DFT results

La6CN2O3 (space group C2/m), point defect F_{O} (site 1 of 2), 16.7% F substitution
functional: HSE06
density of states within about 0.4 eV of the Fermi energy: 0.239 states/eV per atom

Ba2Ag3Al4Sn (space group C222)
functional: LDA
density of states within about 0.4 eV of the Fermi energy: 0.548 states/eV per atom

NbCrCN (space group P4/mmm), point defect O_{N}, 1 of 8 replaced
functional: HSE06
density of states within about 0.4 eV of the Fermi energy: 0.259 states/eV per atom
net spin magnetization integrated over the cell: 0.000 μ_B
maximum site-projected spin moment: 2.919 μ_B

YHf2Zn6 (space group P6/mmm), neutral Y-on-Zn antisite, 27-atom cell
functional: PBEsol
density of states within about 0.4 eV of the Fermi energy: 0.560 states/eV per atom

tungsten rhenium selenide (W3ReSe8) (space group Pmm2)
functional: r2SCAN+D3(BJ)
remark: doubtful: the average over energy may be far from the value at the Fermi level itself, and can even change the other way
density of states within about 0.4 eV of the Fermi energy: 0.209 states/eV per atom

sodium copper sulfide (NaCu4S4) (space group P-3m1), point defect I_{S} (next to 4 Cu), 25% I substitution
functional: PBEsol
density of states within about 0.4 eV of the Fermi energy: 0.361 states/eV per atom

strontium niobium titanium oxide (Sr3NbTi2O9) (space group P-3m1), point defect V_{O}[0] (next to 2 Ti), cell size N_atoms = 30
functional: HSE12s
density of states within about 0.4 eV of the Fermi energy: 0.210 states/eV per atom

CoNi3Cu6 intermetallic (space group C2)
functional: r²SCAN
density of states within about 0.4 eV of the Fermi energy: 0.674 states/eV per atom
spin polarization near E_F: -49.91 %
maximum site-projected spin moment: 1.996 μ_B
energy relative to the composition-weighted average of Co2Cu3 and Ni2Cu3 in their Immm forms: -3.372 meV atom⁻¹

Ca3Au4Zn2In2 intermetallic (space group P-3m1), point defect In_{Au}[0] (3-fold site), cell size N_atoms = 33
functional: r²SCAN
density of states within about 0.4 eV of the Fermi energy: 0.466 states/eV per atom

Hf3TiN4 (space group C2/m), C substituting for N (site 1 of 5), 1 in 24
functional: HSE06
density of states within about 0.4 eV of the Fermi energy: 0.290 states/eV per atom

Ta4CuGa (space group I422), Ni substituting for Cu, 1 in 4
functional: r2SCAN+rVV10
density of states within about 0.4 eV of the Fermi energy: 0.684 states/eV per atom

TiNb2Ru3 intermetallic (space group P4/mmm), point defect Mn_{Ti}, 1 of 4 replaced
functional: OFR2
density of states within about 0.4 eV of the Fermi energy: 0.948 states/eV per atom
spin polarization near E_F: 6.18 %
net spin magnetization integrated over the cell: 5.312 μ_B
maximum site-projected spin moment: 3.825 μ_B